Calculated properties

(20-25)[1-210] symmetric tilt GB in hcp Hf
functional: LAK + Landauer transport
remark: the same calculation in r2SCAN missed its lab check; a lower structure may exist
specific resistance: 1.57 fΩ m²
electron reflection coefficient R (mean): 46.0 %
Landauer conductance per unit area: 0.2928 ×10¹⁵ S/m²